Computed values

Crystal  Space group  Case  Method  Remark  Result  observed
Tl$_{17}$O$_7$Br$_3$  P6$_3$/mmc  -  r2SCAN+rVV10  -  electron density-of-states effective mass 0.87 mₑ; minimum directional electron effective mass 0.22 mₑ; effective electron mass m$_n$* in the direction of largest mass 14.39 mₑ; energy separation to the next conduction band at the CBM 0.00 eV; hole DOS mass 3.66 mₑ; effective hole mass m$_h$* along the direction of smallest mass 0.57 mₑ  -
lithium tetrahydroberyllate (Li$_2$BeH$_4$)  I$\bar{4}$  -  DFT-r2SCAN  without LO-TO splitting  highest optical phonon frequency at Γ 1666 cm-1  -
Hf$_2$SbN$_2$  P$\bar{3}$m1  -  DFT-r2SCAN  -  atomic volume 16 A^3/atom  -
MnBiS$_2$Br  C2/m  -  r2SCAN+rVV10, averaged at 300 K  -  mean hole effective mass m$_h$* 0.92 mₑ  -
cooperite (platinum(II) sulfide)  -  -  DFT-HSE06  -  theoretical band gap 1.7 eV  optical gap 0.8 eV (300 K, direct)
LiBiC$_2$O$_6$  Pmn2$_1$  -  DFT-r2SCAN  -  net magnetization 0.0 μ_B/atom  -
tin tungstate (SnWO$_4$)  C2/c  -  DFT-HSE06  -  theoretical band gap 3.4 eV  SnWO4 (β, cubic, P213): band gap 2.6 eV
Sb$_4$O$_5$  Imm2  -  DFT-HSE06  -  theoretical band gap 3.1 eV  -
LiN  P6/m  -  DFT-r2SCAN  -  highest Γ-point phonon frequency without LO–TO splitting 1551 cm-1; minimum optical vibrational frequency 171 cm-1; r.m.s. frequency √⟨ω²⟩ of the vibrational modes 559 cm-1  -
Cd7Se6Cl2  Pm  -  r2SCAN+rVV10  -  ΔH$_f$ -0.8 eV per atom  -
NiGeS  Pca2$_1$  -  DFT-r2SCAN  -  crystal density 6.11 g cm⁻³; formation energy with respect to competing phases -48 meV per atom; cohesive energy 4.24 eV per atom  -
InNi$_3$As  P$\bar{6}$m2  -  a learned potential, quasi-harmonic to first order, on a structure that the potential relaxed and DFT didn't  -  direction-averaged linear CTE at 300 K (MLIP) 15.4 10⁻⁶/K; MLIP-predicted mode-averaged Gruneisen parameter at T = 300 K 2.34; thermal pressure coefficient at 300 K from a machine-learning potential 6.48 MPa/K; α$_a$(300 K) from a machine-learned interatomic potential 12.5 10⁻⁶/K; b-axis CTE at 300 K (ML potential) 12.5 10⁻⁶/K; thermal expansion coefficient along the c axis at 300 K from a machine-learned potential 21.4 10⁻⁶/K  -
Na6OSe2  I4/mmm  -  HSE06+D3  -  net magnetization 0.0 μ_B/atom  -
Hg2GeS4  P-42m  -  DFT-HSE06  -  theoretical band gap 1.9 eV  -
InNO$_2$Cl$_2$  Cmcm  -  DFT-HSE06  -  theoretical band gap 4.5 eV  -
Cu$_4$SI$_2$  C2  -  r2SCAN+D4  -  atomic volume 22 A^3/atom  -
potassium zirconate (K$_2$ZrO$_3$)  Cmcm  oxygen vacancy (VO)  DD-RSH-CAM  -  defect acceptor level above the VBM (DD-RSH-CAM) 7.07 eV  -
Ir$_3$ScB  Pm$\bar{3}$m  -  DFT-r2SCAN  -  minimum over directions of the r2SCAN phonon-limited resistivity ρ at 300 K 28.22 μΩ-cm; maximum-to-minimum directional resistivity ratio from the r²SCAN functional 1; phonon-limited resistivity at 77 K from the Ziman formula (r2SCAN) 5.47 μΩ-cm; phonon-limited (1/ρ)(dρ/dT) at T = 300 K from r2SCAN 0.352 % per K; Drude momentum relaxation time at T = 300 K calculated with r²SCAN 10.4 fs; r2SCAN plasma frequency 4.08 eV  -
InSc$_2$C  R$\bar{3}$m  -  linear response in PBEsol  -  electron-phonon mass enhancement parameter λ 0.28  -
SrN2  I4/mmm  -  PBEsol with the coupling to phonons  -  electronic specific heat coefficient γ 4.34 mJ/(mol K²)  -
Sn$_3$Na$_4$F$_{10}$  C2/c  -  DFT-HSE06  -  theoretical band gap 4.2 eV  -
NbPd  P4/mmm  -  DFT-r2SCAN  -  crystal density 10.27 g cm⁻³; formation energy with respect to competing phases 36 meV per atom; cohesive energy 5.55 eV per atom; DOS at E$_F$ 0.79 per eV per atom  -
NiTiK$_2$H$_6$  P$\bar{3}$m1  non-spin-polarized  r2SCAN+rVV10  -  atomic volume 14 A^3/atom  -
Si$_2$S$_3$  P$\bar{3}$1m  -  DFT-HSE06  -  theoretical band gap 3.6 eV  -
HgO  F-43m  temperature: 300, doping: 20  a constant relaxation time in r2SCAN with spin-orbit coupling  -  CRTA Seebeck coefficient α at an n-type carrier density of 10²⁰ cm⁻³ and 300 K -231 μV K⁻¹; Seebeck coefficient at 300 K and a hole concentration of 10²⁰ cm⁻³ in the constant relaxation time approximation 289 μV K⁻¹  -
Nb$_6$Zr$_3$Ge$_2$C$_7$  R$\bar{3}$m  -  DFT-r2SCAN  -  ΔH$_f$ -0.8 eV per atom  -
HgCs$_2$Te$_2$  I4/mmm  -  DFT-r2SCAN  -  net magnetization 0.0 μ_B/atom  -
LiNiF4  Cmmm  -  DFT-r2SCAN  -  ΔH$_f$ -2.4 eV per atom  -
ReThBN  P4/nmm  -  DFT-r2SCAN  -  theoretical band gap 0.0 eV  -
silver iodide (AgI)  P$\bar{6}$m2  -  DFT-HSE06  -  theoretical band gap 1.6 eV  AgI (wurtzite, P63mc): band gap 2.8 eV (300 K)
Cs2GaReO6  P-1  -  r2SCAN, of the electrons alone, at long wavelengths  -  refractive index 1.628; Δn 0.056  -
Na2InAlS4  I-4  -  r2SCAN+rVV10  -  crystal density 2.75 g cm⁻³; formation energy with respect to competing phases 34 meV per atom; cohesive energy 3.85 eV per atom  -